DFT results

With transition-state theory on optB88-vdW//r²SCAN+rVV10 (no better than guessing on published processes), we obtain for the initial uptake of bis(ethylcyclopentadienyl)ruthenium after the inhibitor butylamine (100 Pa; a full layer wherever it stays) on bare Ru(0001) versus methylated amorphous SiO₂ (a model of SiOCH), with 2.8 Si-CH₃ and 1.4 OH per nm² (precursor pressure at the surface 10 Pa) (remark: r2SCAN+rVV10 missed its lab check on sticking probabilities; first steps on ideal surfaces, not a film's selectivity; one patch of a glass that a learned potential made; the limits are for a further step that takes 1 s or no time; the slab may have a lower form; this approach missed its lab check on selectivity; uptake on Ru(0001) is rough; uptake on SiOCH may be too high) a lower limit of log10 of the uptake rate on Ru(0001) over that on SiOCH (150 °C) of 8.4 and a upper limit of log10 of the uptake rate on Ru(0001) over that on SiOCH (150 °C) of 12.1.